Computed values

| compound | system | functional | remark | ΔG° at 25 °C [kJ/mol] |
|---|---|---|---|---|
| the aqueous conversion of [WO2(C6H5O)(OH)(H2O)2] (distorted octahedral, singlet, ligand bound by 1 phenolic O) to [WO2(C6H5O)(OH)(H2O)] (trigonal bipyramidal, singlet, ligand bound by 1 phenolic O) | balanced by liquid water; ligand, in any protonation state: phenolate | LC-ωPBE-D3(BJ)/SMD//B3LYP-D4 with no outer waters | not checked against measurements | 2.6 |
| aqueous conversion of [Ga(C3H6NO2)(H2O)4]²⁺ (octahedral, singlet, ligand bound by 1 amine N and 1 carboxyl O) to [Ga(C3H7NO2)(OH)(H2O)4]²⁺ (octahedral, singlet, ligand bound by 1 carboxyl O, protonated at amine N) | balanced by liquid water; ligand, in any protonation state: L-alaninate | ωB97M-V/SMD//B3LYP-D4 with 12 explicit outer waters and a learned potential's vibrations | not checked against measurements; unsure by about 10 kJ/mol | 23.0 |
| aqueous conversion of [Ge(C6H5O7)(OH)2(H2O)]⁻ (octahedral, singlet, ligand bound by 1 alcohol O and 2 carboxyl O, protonated at carboxyl O) to [Ge(C6H6O7)(OH)3]⁻ (trigonal bipyramidal, singlet, ligand bound by 1 alcohol O and 1 carboxyl O, protonated at carboxyl O ×2) | balanced by liquid water; ligand, in any protonation state: citrate | ωB97M-V/SMD//B3LYP-D4 with no outer waters | not checked against measurements | 2.3 |
| aqueous conversion of [CeF(H2O)7]²⁺ (distorted dodecahedral, doublet) to [CeF(H2O)8]²⁺ (tricapped trigonal prismatic, doublet) | water gained or lost referenced to the liquid | LC-ωPBE-D3(BJ)/SMD//B3LYP-D4 with no outer waters | not checked against measurements | 11.1 |
| aqueous conversion of [In(C6H4O2)2(H2O)2]⁻ (octahedral, singlet, ligand bound by 4 phenolic O) to [In(C6H4O2)(C6H5O2)(OH)(H2O)2]⁻ (octahedral, singlet, ligand bound by 3 phenolic O, protonated at phenolic O) | balanced by liquid water; ligand, in any protonation state: catecholate | LC-ωPBE-D3(BJ)/SMD//B3LYP-D4 with no outer waters | not checked against measurements | 23.1 |
| the aqueous conversion of [In(C6H5N3)(H2O)5]³⁺ (octahedral, singlet, ligand bound by 1 ring N, protonated at ring N) to [In(C6H5N3)(H2O)6]³⁺ (pentagonal bipyramidal, singlet, ligand bound by 1 ring N, protonated at ring N) | balanced by liquid water; ligand, in any protonation state: benzotriazole | r2SCAN-D4/SMD//B3LYP-D4 with no outer waters | not checked against measurements | 14.5 |
| aqueous conversion of [Ag(HSO4)(H2O)3] (roughly tetrahedral, singlet, ligand bound by 1 sulfuryl O, protonated at sulfuryl O) to [Ag(HSO4)(H2O)2] (T-shaped, singlet, ligand bound by 1 sulfuryl O, protonated at sulfuryl O) | balanced by liquid water; ligand, in any protonation state: sulfate | LC-ωPBE-D3(BJ)/SMD//B3LYP-D4 with no outer waters | not checked against measurements | -2.2 |
| aqueous conversion of [VO2(H2PO4)(OH)]⁻ (tetrahedral, singlet, ligand bound by 1 phosphoryl O, protonated at phosphoryl O ×2) to [VO(HPO4)(OH)2]⁻ (square pyramidal, singlet, ligand bound by 2 phosphoryl O, protonated at phosphoryl O) | balanced by liquid water; ligand, in any protonation state: phosphate | ωB97M-V/SMD//B3LYP-D4 with no outer waters | not checked against measurements | 12.7 |
| aqueous conversion of [AsO2(HO2)2]⁻ (distorted tetrahedral, singlet, ligand bound by 2 O, protonated at O ×2) to [AsO(HO2)2(OH)2]⁻ (trigonal bipyramidal, singlet, ligand bound by 2 O, protonated at O ×2) | balanced by liquid water; ligand, in any protonation state: peroxide | LC-ωPBE-D3(BJ)/SMD//B3LYP-D4 with no outer waters | not checked against measurements | 9.8 |
| aqueous conversion of [Ti(NH3)(H2O)5]³⁺ (octahedral, doublet) to [Ti(NH3)(H2O)6]³⁺ (pentagonal bipyramidal, doublet) | water gained or lost referenced to the liquid | r2SCAN-D4/SMD//B3LYP-D4 with no outer waters | not checked against measurements | 21.1 |
| aqueous conversion of [Cu(SO4)(OH)(H2O)3]⁻ (square pyramidal, doublet, ligand bound by 1 sulfuryl O) to [Cu(SO4)(OH)(H2O)2]⁻ (square pyramidal, doublet, ligand bound by 2 sulfuryl O) | balanced by liquid water; ligand, in any protonation state: sulfate | PBE0-D3(BJ)/SMD//B3LYP-D4 with no outer waters | not checked against measurements | -0.3 |
| the aqueous conversion of [MoOF(OH)3]⁻ (distorted square pyramidal, doublet) to [MoOF(OH)3(H2O)]⁻ (octahedral, doublet) | balanced by liquid water | PBE0-D3(BJ)/SMD//B3LYP-D4 with no outer waters | not checked against measurements | 21.0 |
| aqueous conversion of [Y(C6H5O7)(H2O)5] (dodecahedral, singlet, ligand bound by 1 alcohol OH and 2 carboxyl O, protonated at coordinated alcohol O) to [Y(C6H5O7)(H2O)4] (capped trigonal prismatic, singlet, ligand bound by 1 alcohol OH and 2 carboxyl O, protonated at coordinated alcohol O) | balanced by liquid water; ligand, in any protonation state: citrate | ωB97M-V/SMD//B3LYP-D4 with no outer waters | not checked against measurements | 14.7 |
| aqueous conversion of [SbF3(H2O)2] (roughly square pyramidal, singlet) to [SbF3] (trigonal pyramidal, singlet) | water gained or lost referenced to the liquid | r2SCAN-D4/SMD//B3LYP-D4 with no outer waters | not checked against measurements | -0.9 |
| aqueous conversion of [Ag(NH2OH)(H2O)3]⁺ (roughly seesaw, singlet, ligand bound by 1 amine N, protonated at O on N) to [Ag(NH2OH)(H2O)]⁺ (linear, singlet, ligand bound by 1 amine N, protonated at O on N) | balanced by liquid water; ligand, in any protonation state: hydroxylamine | PBE0-D3(BJ)/SMD//B3LYP-D4 with no outer waters | not checked against measurements | -6.1 |
| the aqueous conversion of [MoO2(H2PO4)2(H2O)2] (distorted octahedral, singlet, ligand bound by 2 phosphoryl O, protonated at phosphoryl O ×4) to [MoO2(H2PO4)2(H2O)] (octahedral, singlet, ligand bound by 3 phosphoryl O, protonated at phosphoryl O ×4) | balanced by liquid water; ligand, in any protonation state: phosphate | LC-ωPBE-D3(BJ)/SMD//B3LYP-D4 with no outer waters | not checked against measurements | 5.2 |
| aqueous conversion of [Mn(C2O4)(H2O)4] (octahedral, sextet, ligand bound by 2 carboxyl O) to [Mn(C2O4)(H2O)5] (pentagonal bipyramidal, sextet, ligand bound by 2 carboxyl O) | balanced by liquid water; ligand, in any protonation state: oxalate | LC-ωPBE-D3(BJ)/SMD//B3LYP-D4 with no outer waters | not checked against measurements | 25.6 |
| aqueous conversion of [WO2(C2H4NO2)(OH)(H2O)] (distorted octahedral, singlet, ligand bound by 1 O on N and 1 carbonyl O, protonated at amide N) to [WO2(C2H4NO2)(OH)] (trigonal bipyramidal, singlet, ligand bound by 1 O on N and 1 carbonyl O, protonated at amide N) | balanced by liquid water; ligand, in any protonation state: acetohydroxamate | PBE0-D3(BJ)/SMD//B3LYP-D4 with no outer waters | not checked against measurements | 3.6 |
| aqueous conversion of [Ce(C3H2O4)(OH)(H2O)6] (dodecahedral, doublet, ligand bound by 1 carboxyl O) to [Ce(C3H2O4)(OH)(H2O)3] (octahedral, doublet, ligand bound by 2 carboxyl O) | balanced by liquid water; ligand, in any protonation state: malonate | PBE0-D3(BJ)/SMD//B3LYP-D4 with no outer waters | not checked against measurements | -19.1 |
| aqueous conversion of [Cd(H3SiO4)(H2O)5]⁺ (octahedral, singlet, ligand bound by 1 O, protonated at O ×3) to [Cd(H3SiO4)(H2O)6]⁺ (pentagonal bipyramidal, singlet, ligand bound by 1 O, protonated at O ×3) | balanced by liquid water; ligand, in any protonation state: silicate | ωB97M-V/SMD//B3LYP-D4 with 12 explicit outer waters and a learned potential's vibrations | not checked against measurements; unsure by about 10 kJ/mol | 5.0 |
| aqueous conversion of [RuF2(OH)2(H2O)2] (octahedral, triplet) to [RuF2(OH)2(H2O)2] (octahedral, singlet) | - | ωB97M-V/SMD//B3LYP-D4 with no outer waters | not checked against measurements | 36.7 |
| the aqueous conversion of [VF5(H2O)]²⁻ (octahedral, triplet) to [VF5]²⁻ (trigonal bipyramidal, triplet) | balanced by liquid water | ωB97M-V/SMD//B3LYP-D4 with no outer waters | not checked against measurements | 13.8 |
| aqueous conversion of [Y(C2O4)(H2O)7]⁺ (capped square antiprismatic, singlet, ligand bound by 2 carboxyl O) to [Y(C2O4)(H2O)6]⁺ (dodecahedral, singlet, ligand bound by 2 carboxyl O) | balanced by liquid water; ligand, in any protonation state: oxalate | ωB97M-V/SMD//B3LYP-D4 with 12 explicit outer waters and a learned potential's vibrations | not checked against measurements; unsure by about 10 kJ/mol | 4.0 |
| aqueous conversion of [MoO3F2(H2O)]²⁻ (distorted octahedral, singlet) to [MoO3F2]²⁻ (trigonal bipyramidal, singlet) | water gained or lost referenced to the liquid | LC-ωPBE-D3(BJ)/SMD//B3LYP-D4 with no outer waters | not checked against measurements | -16.7 |